DFT results

Task: estimate the PET-OMAD-S (machine-learned potential) result for a Ti-for-Nb substitution (Ti_Nb) in NbPd₃Zn₂ [P4/mmm, no. 123] (1 out of 4).
Answer: substitution energy -0.45 eV

Task: estimate the r²SCAN result for a Pt-for-Ir substitution (Pt_Ir) in La₂Ir₂Ni [C2/m, no. 12] (1 out of 12).
Answer: substitution energy -0.78 eV

Task: estimate the PBEsol+D3 result for Ag substituting for Bi in Bi2S3O12 [C2/c] (1 in 4) (remark: doubtful: it includes the strain energy of another functional's geometry).
Answer: substitution energy 4.95 eV

Task: estimate the GGA-PBEsol result for an I-for-S substitution (I_S) (next to 4 Cd) in Cd₃HgS₄ [P-4m2, no. 115] (1 out of 16).
Answer: substitution energy 0.82 eV

Q: What does r²SCAN+rVV10 give for a Co-for-Ni substitution (Co_Ni) (14-fold site) in dinickel germanide (Ni₂Ge) [P6₃/mmc, no. 194] (1 out of 24)?
A: The substitution energy is 0.50 eV.

Task: estimate the r²SCAN result for an Al-for-In substitution (Al_In) (next to 1 N) in In₄NPAs₂ [Pmm2, no. 25] (1 out of 16).
Answer: substitution energy -1.03 eV

Q: What does PET-OMat-S (machine-learned potential) give for Y substituting for Zr (14-fold site) in Zr3Pt5 [P4/mmm] (1 in 12)?
A: The substitution energy is 0.05 eV.

Task: estimate the r²SCAN+D3(BJ) result for a Ru-for-Si substitution (Ru_Si) in CdI2-type silicon disulfide (1 out of 9).
Answer: substitution energy 1.04 eV

Q: What does OFR2 give for a Nb-for-vanadium substitution (Nb_V) in wakefieldite (yttrium orthovanadate) (1 out of 6) (remark: doubtful: it includes the strain energy of another functional's geometry)?
A: The substitution energy is -0.13 eV.

Task: estimate the GGA-PBEsol result for a Cl-for-S substitution (Cl_S) (next to 3 Cd) in PbCd₃S₄ [Cm, no. 8] (1 out of 16).
Answer: substitution energy 0.22 eV

Task: estimate the HSE result for a Mg-for-In substitution (Mg_In) in La₃RuIn [R3c, no. 161] (1 out of 6) (remark: doubtful: it includes the strain energy of another functional's geometry).
Answer: substitution energy 1.25 eV

Q: What does PET-OMat-S (machine-learned potential) give for a Sn-for-Ga substitution (Sn_Ga) in Sr₄GaSi₃ [Pmm2, no. 25] (1 out of 4)?
A: The substitution energy is -0.36 eV.

Task: estimate the r²SCAN result for a Fe-for-Mn substitution (Fe_Mn) in Mn₂Rh₃Sb [P-3m1, no. 164] (1 out of 12) (remark: doubtful: it includes the strain energy of another functional's geometry).
Answer: substitution energy 0.99 eV

Q: What does HSE06+D3(BJ) give for a Te-for-Se substitution (Te_Se) in beta-indium monoselenide (1 out of 16) (remark: doubtful: it includes the strain energy of another functional's geometry)?
A: The substitution energy is 0.57 eV.

Task: estimate the HSE result for a Ca-for-Mg substitution (Ca_Mg) in Mg₂Pt₆B [Fm-3m, no. 225] (1 out of 8).
Answer: substitution energy -0.19 eV

Q: What does PET-MAD-S 1.6 (machine-learned potential) give for a vanadium-for-Ti substitution (site 1 of 2) in Ti₃C₂O [C2/m, no. 12] (1 out of 18)?
A: The substitution energy is 1.26 eV.